Computed values

the aqueous cleavage of the Si-N bond of SiF3-NH2 (a cluster model of silicon nitride) by H3PO4, 3 further explicit waters, etchant at 1 mol/L, associative path by r²SCAN-D4/SMD//B3LYP-D4 (remark: this method missed its lab check; another path, with a much lower barrier, may be taken instead; ωB97M-V's Si-N barriers are far below those from measured etch rates) => overall free-energy barrier ΔG‡ (25 °C, largest climb from the reactants or any earlier minimum) 65.6 kJ mol⁻¹, log10 of the pseudo-first-order Eyring rate constant per bond in s⁻¹ at 25 °C and 1 mol/L etchant 1.3
fluorinated bixbyite In2O3(111), F areal density 3.4 × 10¹⁴ cm⁻², reaction In(hfac)3* → In vacancy + In(hfac)3(g) at a top In atom (originally bonded to 3 O and 3 F), periodic surface cell, 1.78 nm² in area by rev-vdW-DF2//r²SCAN+rVV10 (remark: not checked against measurements; a state may be metastable) => energy to desorb the etch product 2.13 eV
gaseous Ni(CO)3(thf), name: tricarbonyl(tetrahydrofuran)nickel by ωB97M-V//ωB97X-D3(BJ) (remark: not checked against measurements) => adiabatic EA (anion relaxes to weakly associated fragments) 0.82 eV, anion vertical detachment energy (anion consists of loosely bound fragments) 1.26 eV
Sn in place of one Ni atom 5.0 Å below the Ni/Si-terminated NiSi(010) surface, axes b < a < c by BEEF-vdW on rescaled rev-vdW-DF2 geometries (remark: the same calculation in rev-vdW-DF2 missed its lab check on pure metals) => substitution energy (Sn taken from solid α-Sn, Ni returned to ferromagnetic solid Ni) 3.94 eV
amorphous indium gallium oxide with an atomic In:Ga ratio of 3:1, In atom (neighbours O at 2.04, 2.10, 2.16, 2.22 and 2.34 Å; nearest metal Ga at 3.16 Å; 2.38 Å from the defect) at an O vacancy (charge +1; the missing O was bonded to 3 In and 1 Ga; nearest metals Ga at 1.8 Å, In at 2.3 Å, In at 2.4 Å, In at 3.2 Å and In at 3.7 Å) by HSE06 on r²SCAN geometries (remark: not checked against measurements; a learned potential made the glass; it may ionize in a larger cell; this method's Ga and In couplings were 30 to 70% too small in two measured radicals; the isotropic part lacks core polarization; this form is never the stable one in HSE06) => isotropic ¹¹⁵In HFCC 307 MHz, ¹¹⁵In hyperfine interaction along the principal axis of weakest coupling 297 MHz, principal hyperfine parameter Aii of ¹¹⁵In (second largest in magnitude) 299 MHz, principal ¹¹⁵In hyperfine coupling constant of greatest magnitude 326 MHz
reaction MoF5(gas) + 5/3 NH3(gas) ⟶ Mo(solid) + 5/6 N2(gas) + 5 HF(gas) by ωB97M(2) with measured sublimation enthalpies (remark: the same calculation in ωB97M-V missed its lab check) => ΔrH(298 K) 0.41 eV
wurtzite Al0.75Sc0.25N containing 16.7 at.% yttrium relative to total cations, (0001) growth plane, -3% biaxial strain, disorder represented by a single quasi-random Al28Sc12Y8N48 supercell by DFT-PBEsol (remark: the same calculation in r2SCAN+rVV10 missed its lab check) => thickness coupling coefficient kt² 11.0 %
Ru(0001)-p(2×2)-O (θ = 1/4, hcp sites), C atom (in C7H9Ru; bonded to 3 H and C) of the adsorbed product of the step Ru(EtCp)2 → Ru(EtCp)* + EtCp*, at a coverage of 0.99/nm² by PBEsol ΔSCF on r²SCAN+rVV10 geometries (remark: its lab check passed, but had no case like this; the product may have lower forms) => C 1s core-electron binding energy (CEBE) from EF on a scale anchored to one measured line 284.82 eV
wurtzite GaN with Zn on 4.17% of the cation sites and Ge on 4.17% of the cation sites, stress-free, one quasi-random Ga44Zn2Ge2N48 cell, single domain by DFT-HSE06 (remark: the same calculation in r2SCAN+rVV10 missed its lab check) => piezoelectric strain constant d33 2.6 pm/V, piezoelectric strain constant d31 -1.3 pm/V, piezoelectric strain constant d15 -2.9 pm/V, effective piezoelectric coefficient d33,f of a clamped film along c 1.92 pm/V
amorphous In-Zn oxide (In:Zn = 2:1), O atom (bonded to 3 In; to 4 In without the defect; 3.97 Å from the defect) at interstitial H (charge -1; as H on metal; nearest metals In at 1.9 Å, In at 1.9 Å, In at 3.0 Å, In at 3.1 Å and In at 3.4 Å) by DFT-r2SCAN (remark: not checked against measurements; a learned potential made the glass; the structure isn't a minimum in HSE06; usually not the lowest form at this charge; without the cell's charged background, about 0.2 eV higher per unit of positive charge; with the core hole its sign may differ) => initial-state ΔBE(O 1s) vs. the O mean in the defect-free film -0.79 eV, initial-state contribution to the O 1s binding energy shift, referenced to the same atom with no defect present -0.12 eV
4H-SiC [P63mc], O–vacancy defect pair (OC–VC), 4H polytype, charge +1, spin 1/2, on the hexagonal site of C and the quasi-cubic site of C, about Cs symmetry, nucleus: Si with 3 C at 1.87 to 1.91 Å and 1 Si at 2.62 Å, with the most spin, mean of 2 alike by r²SCAN on HSE06 geometries (remark: the isotropic part lacks core polarization) => ²⁹Si isotropic hyperfine coupling constant -236 MHz, axial component b of the ²⁹Si hyperfine tensor (A∥ = a + 2b) -29.3 MHz
α-As2Se3, H interstitial defect (H_i), under the most favourable growth conditions for the dopant, Δμ_H = -0.71 eV relative to the elemental phase by r²SCAN+rVV10 with HSE06 band edges (remark: a lower state may be missing; not checked against measurements) => charge-state +1 formation energy (EF at the VB maximum) 0.48 eV, charge-state 0 formation energy (EF at the VB maximum) 1.82 eV, charge-state -1 formation energy (EF at the VB maximum) 2.63 eV, formation energy with the Fermi level at midgap 1.48 eV
the gas-phase reaction [AlCl2(OAc)]2 → 2 AlCl2(OAc) by CCSD(T)//PBE0-D3(BJ) (remark: not checked against measurements) => ΔH_diss(298 K) 145.7 kJ mol⁻¹
gas-phase dissociative electron attachment e⁻ + In(vinyl)2 → In(vinyl) + C2H3⁻ by ωB97M-V//ωB97X-D3(BJ) (remark: not checked against measurements) => 0 K thermochemical threshold energy 0.71 eV
wurtzite Ga0.75Sc0.25N containing 12.5 at.% gadolinium relative to total cations, zero external stress, random alloy modelled by one Ga30Sc12Gd6N48 SQS by r²SCAN+rVV10 => effective coordination number of N 3.7, mean bond length around N 2.009 Å
InGaZnO4 in a low-density amorphous state at 5.24 g/cm³, O atom (bonded to 2 In and 1 Ga; 3.19 Å from the defect) at interstitial H (charge +1; as a hydroxyl; nearest metals Ga at 2.5 Å, Zn at 2.5 Å, Zn at 2.9 Å, In at 3.1 Å and In at 3.4 Å) by DFT-r2SCAN (remark: not checked against measurements; a learned potential made the glass; without the cell's charged background, about 0.2 eV higher per unit of positive charge; with the core hole its sign may differ) => initial-state ΔBE(O 1s) vs. the O mean in the defect-free film -0.55 eV, initial-state contribution to the O 1s binding energy shift, referenced to the same atom with no defect present 0.14 eV
gaseous Zn(OSiH3), name: (siloxo)zinc by ωB97X-D3(BJ) => ZPE correction 0.787 eV, min. harmonic vib. freq. 42 cm-1, highest harmonic frequency 2232 cm-1
transition state for diffusion of F into the Si-terminated C54-TiSi2(111) surface, axes a < b < c, the most weakly bound atom of an adsorbed layer of 10.3 F atoms/nm² (7 per cell), with the others left on the surface, between its most stable site on the surface and that up to 2.15 Å deep by rev-vdW-DF2 (remark: the clean surface is partly reconstructed; the layer reconstructs the surface, and other reconstructions may be lower; a whole plane shifted sideways, so it may depend on the slab's size; the saddle leads to a state with a displaced host atom) => frozen-host vibration frequency of the fluorine atom for the softer of its two modes transverse to the path 202 cm-1, higher frequency of the two F modes orthogonal to the reaction coordinate in a rigid host 394 cm-1
the gas-phase ion-pair formation e⁻ + TeOCl → TeCl⁺ + O⁻ + e⁻ by CCSD(T)//ωB97X-D3(BJ) (remark: not checked against measurements) => 0 K thermochemical threshold energy 11.09 eV
same-side S divacancy in free-standing single-layer 1T-PtS2 by DFT-HSE06 (remark: such sites, shapes and spins missed their lab check) => total spin moment, charge state +2 0.0 μB, total spin moment, charge state +1 1 μB, total spin moment, charge state 0 0.0 μB, total spin moment, charge state -1 1 μB
amorphous-phase Al2SiO5, reaction Si-O + H2O → Si-OH + H-O of one molecule with one Si-O bond, breaking one 1.61 Å bond picked to give a low-energy product, where the target Si has 4 bonds to O and the outgoing O has 1 to Si and 1 to Al, meeting at 113° by r²SCAN+rVV10 (remark: a learned potential made the glass; other bonds change too; the highest of 2 saddles; a higher saddle may lie on the way) => zero-point energy correction to the transition-state energy relative to the free gas and the empty glass -0.01 eV
gas-phase reaction AlMe2(OiPr) + HF → AlMe2F + iPrOH by ωB97M-V//PBE0-D3(BJ) (remark: not checked against measurements) => ΔH(298 K) of reaction -50.9 kJ mol⁻¹, ΔG_rxn at 298 K and 1 bar -62 kJ mol⁻¹, ΔG_rxn at 500 K and 1 bar -71 kJ mol⁻¹, ΔG_rxn at 700 K and 1 bar -80 kJ mol⁻¹
a-Al2O3 with an OH site density of 7.2 sites/nm², reaction [C5HF6O2]* + Mo(CO)6 → [C5HF6O2]Mo(CO)5* + CO at a full inhibitor layer of hexafluoroacetylacetone (enol) (bound by Hhfac + OH* → C5HO2F6* + H2O; 2.7 per nm²), 10 Pa gas pressure, 1.11 nm² cell by transition-state theory on HSE06-D3(BJ)//r²SCAN+rVV10 (remark: not checked against measurements; from a constrained structure, not a true saddle; one patch of a glass that a learned potential made; the slab has a lower form; with estimated vibrations) => activation energy of the reaction from the adsorbed state, from the local Arrhenius slope at 250 °C 2.00 eV, common logarithm of the forward reaction rate coefficient (per second, from the adsorbed state) at 250 °C -7.0, log10 kr (reverse reaction, kr in s⁻¹) at 250 °C 7.2, decadic logarithm of the reaction probability per incident molecule at 250 °C -20.3
monoclinic Ga2O3, vacancy–H defect pair (V_O–H_i), O site in a shell of 4 Ga, mean radius 2.01 Å, charge states +3 and +2 with net moments of 0 μB and 1 μB respectively, the +2 state being metastable by HISS (remark: one charge is never the lowest (negative U); the pair isn't bound at some charges; the host also self-traps holes; from an extrapolated curve; such barriers missed their lab check, and real ones can be far lower) => hole capture barrier from Marcus theory (initial charge state +2) 2.18 eV